Calculations on Ca₂Ni₇P₄ (space group Pmn2₁, no. 31) with DFT-PBE yield a highest spin magnetic moment among all atomic sites of 0.000 Bohr magnetons.

Calculations on anti-K2NiF4-type Ca₄P₂O with r²SCAN+rVV10 yield a bulk modulus B0 of 68 GPa.

With PET-OMat-S (machine-learned potential), we obtain for GaAl₅P₂Sb₄ (space group Cm, no. 8) ([010] axis strained uniaxially by +3%) an elastic strain energy of 5.941 meV/atom and a uniaxial stress (tension positive) of 2.345 GPa.

Calculations on InGa3Se2S2 (space group P3m1) (at 1 GPa) with PBE+D3(BJ) yield a hole effective mass (harmonic mean over directions) of 0.274 mₑ.